| Crystal | Functional | Remark | Result |
|---|---|---|---|
| R-3m Ti8C5(0001) on P63/mmc MoTe2(0001) | r2SCAN+rVV10 | this method failed a lab check: work of separation | work of separation 1.98 J/m² |
| Ag (111) on top of C-terminated WC (0001) | r2SCAN+rVV10 | - | work of separation 2.53 J/m²; work of adhesion (at most twice the metal's surface energy) 2.48 J/m²; contact angle 0 degrees; spacing 1.85 Å |
| AgGaS$_2$ (101)/CuInS$_2$ (101) | r2SCAN+rVV10 | - | work of separation 1.29 J/m²; shortest distance across 2.30 Å; interface dipole 0.18 eV |
| Ba$_3$SnO (100)/Sb$_2$Se$_3$ (100) | r2SCAN+rVV10 | this method failed a lab check: work of separation | work of separation 1.52 J/m² |
| TiSe (10$\bar{1}$0)/MoP (10$\bar{1}$0) | r2SCAN+rVV10 | - | work of separation 1.18 J/m²; shortest distance across 2.30 Å; contact potential -1.47 eV |
| P6/mmm YB2(11-20) on P4/nmm BiOF(001) | r2SCAN+rVV10 | this method failed a lab check: work of separation | work of separation 1.22 J/m² |
| Pb(111) on CoSi(001) (FeSi structure) | r2SCAN+rVV10 | - | work of separation 1.62 J/m²; work of adhesion (at most twice the metal's surface energy) 0.93 J/m²; contact angle 0 degrees; spacing 2.20 Å |
| Fm-3m Rh2P(110) on Pnnm InS(100) | r2SCAN+rVV10 | this method failed a lab check: work of separation | work of separation 1.48 J/m² |
| NbTe$_4$ (100)/monoclinic Ga$_2$O$_3$ (100) | r2SCAN+rVV10 | this method failed a lab check: work of separation | work of separation 0.34 J/m² |
| hexagonal YSi$_2$ (11$\bar{2}$0)/Rb$_2$S$_5$ (001) | r2SCAN+rVV10 | this method failed a lab check: work of separation | work of separation 0.81 J/m² |
| P4/mmm TiAlN2(001) [rock salt (100)] on R-3m Bi2Te3(0001) | r2SCAN+rVV10 | this method failed a lab check: work of separation | work of separation 0.94 J/m² |
| Cmcm CaAg(010) on P63mc CdS(10-10) | r2SCAN+rVV10 | this method failed a lab check: work of separation | work of separation 1.38 J/m² |